Calculated properties

compound & symmetry & functional & result \\
\hline
Ni$_2$Cu$_5$Ga & Pbam & DFT (r2SCAN) & reflectivity (450 nm) 58 %; reflectivity (550 nm) 65 %; reflectivity (633 nm) 68 %; reflectivity (650 nm) 68 % \\
La$_2$NiP$_2$ & P6$_3$/mmc & DFT (r2SCAN) & reflectivity (450 nm) 33 %; reflectivity (550 nm) 41 %; reflectivity (633 nm) 45 %; reflectivity (650 nm) 44 % \\
ZrV$_2$Al$_4$ & I4/mmm & DFT (r2SCAN) & CIELAB lightness 78; CIE 1976 a* coordinate -5; b* (CIELAB color) 6; CIELAB chroma 8 \\
Sc$_4$Pd$_9$Al$_{24}$ & P$\bar{1}$ & DFT (r2SCAN) & number of 3d electrons per scandium atom in filled states 2.0; barycentre of the filled part of the Sc 3d band referenced to the Fermi energy -1.80 eV; number of 4d electrons per palladium atom in filled states 9.3; barycentre of the filled part of the Pd 4d band referenced to the Fermi energy -4.52 eV; number of 3p electrons per aluminum atom in filled states 2.2; barycentre of the filled part of the Al 3p band referenced to the Fermi energy -3.61 eV \\
SrCaCoF$_7$ & Pnma & r2SCAN+U & elastic constant C$_{44}$ 26.1 GPa; elastic constant C$_{55}$ 25.3 GPa; elastic constant C$_{66}$ 10.8 GPa \\
MgThSe$_3$ & Cmcm & DFT (r2SCAN) & m*$_h$,∥c 0.20 m₀; a-axis hole mass m$_h$,a 0.79 m₀; hole eff. mass (b direction) 1.0 m₀ \\
Ca$_2$PtGe & P2$_1$/m & DFT (r2SCAN) & plasma frequency ω$_p$ 2.52 eV; root mean square (RMS) electron velocity on the Fermi surface 4.54 ×10⁵ m/s; interconnect figure of merit ρλ 39.0 ×10⁻¹⁶ Ω m²; smallest intraband plasma frequency 1.05 eV; ω$_p$,max 4.01 eV; ρλ along the most favorable axis 16.6 ×10⁻¹⁶ Ω m² \\
Y$_4$Ge$_3$ & I$\bar{4}$3d & DFT (r2SCAN) & reflectance dip wavelength 420 nm; reflectance at the dip 36 % \\